- a-InGaZnO4 cooled at a rate of 270 × 10¹² K/s, O atom (bonded to 2 In and 1 Ga; 3.20 Å from the defect) at an O vacancy holding one H (charge +1; as H on metal; the missing O was bonded to 2 In, 1 Ga and 1 Zn; nearest metals In at 2.0 Å, Zn at 2.2 Å, In at 2.8 Å, Ga at 3.3 Å and Ga at 3.5 Å): HSE06 on r2SCAN geometries (remark: such values missed their lab check; a learned potential made the glass; includes a lasting rearrangement of the glass) ¹⁷O QCC (C_Q) 5.97 MHz
- gaseous ZrCl2(OEt)⁺, singlet, cation of: dichloro(ethoxo)zirconium: ωB97X-D3(BJ) zero-point vibrational energy 2.004 eV